Calculated properties

At the r²SCAN level, an O atom (bonded to 1 Ga and 3 Zn; to 1 Ga and 2 Zn without the defect; 2.70 Å from the defect) at interstitial H (charge -1; as H on metal; nearest metals Zn at 1.6 Å, Zn at 1.8 Å, Ga at 2.9 Å, Zn at 3.2 Å and Zn at 3.3 Å) in amorphous ternary oxide containing gallium and zinc in a mole ratio of 1 to 1 (remark: such values missed their lab check; a learned potential made the glass; usually not the lowest form at this charge) shows an electric quadrupole coupling constant C_Q of the O-17 nucleus of 2.88 MHz and a η (EFG) of 0.72.